[PBE] CGeSi2 (#156), (0001) in-plane biaxial strain of +3%, no out-of-plane cell relaxation: mean nearest-neighbour distance = 2.088 Å, shortest Ge–neighbor distance in the first coordination shell = 2.303 Å, largest Ge–ligand distance in the first coordination shell = 2.429 Å
[PBEsol] Ca2O6SnTi (#123): ρ = 4.668 g/cc, mean nearest-neighbour distance = 2.095 Å, lattice parameter a = 3.940 Å, lattice constant c = 7.851 Å, avg. NN distance at the Ca site (12 neighbors) = 2.784 Å